Simulation summary

At the r²SCAN shifted to the HSE06 gap level, RbMgSn (C2/m) shows a zero-frequency electronic refractive index of 3.77, a high-frequency dielectric constant ε<sub>∞</sub> of 14.2, a refractive index at 589 nm of 4.02, a long-wavelength refractive-index anisotropy of 0.705, a birefringence at 589 nm of 0.534 and a direct optical absorption onset E<sub>onset</sub> at 1 μm⁻¹ of 0.60 eV.